Simulation summary

Formula & Space group & Case & Theory & Remark & Result \\
\hline
amorphous InGaZnO4 & - & Zn atom (bonded to 5 O; 3.94 Å from the defect) at an O vacancy (charge 0; the missing O was bonded to 3 In and 1 Ga; nearest metals In at 1.8 Å, In at 2.0 Å, In at 2.2 Å, Ga at 2.4 Å and Ga at 3.3 Å) & LAK on r²SCAN geometries & such values missed their lab check; a learned potential made the glass & quadrupole coupling C_Q of ⁶⁷Zn 29.8 MHz \\
PCl3 on the 2×1 reconstructed Si(100) surface terminated by one Cl per dimer atom & - & coverage 0.85 per nm², intact & r²SCAN+rVV10 & - & shortest nonbonded distance from adsorbate P to surface Cl 3.51 Å; largest change in P-Cl bond length on adsorption 0.007 Å \\
gas-phase release of a singly charged hydrogen cation from CH2(SiH3)2⁺ to form SiH3CH2SiH2 & - & parent molecule: 1,3-disilapropane & ωB97M-V//ωB97X-D3(BJ) & not checked against measurements & dissociation energy at 0 K 7.45 eV \\
TaN (tantalum mononitride) & #187 & WC-type structure, in shear on (10-11) along [-12-10], other stresses relaxed & PBEsol & not checked against measurements & engineering shear strain at the peak stress 17.5 % \\